gaseous SiH2(NEt2)2, name: bis(diethylamino)silane (BDEAS) / binary-encounter-Bethe (BEB) theory on G0W0 levels//ωB97X-D3(BJ) (remark: not checked against measurements) / electron energy at the peak of the ionization cross section: 72 eV
gaseous Al(SH)3, name: tris(sulfanyl)aluminium / binary-encounter-Bethe (BEB) theory on G0W0 levels//ωB97X-D3(BJ) (remark: not checked against measurements) / electron energy at the peak of the ionization cross section: 60 eV
gaseous Si(OMe)2, name: dimethoxosilicon / binary-encounter-Bethe (BEB) theory on G0W0 levels//ωB97X-D3(BJ) (remark: not checked against measurements) / electron energy at the peak of the ionization cross section: 78 eV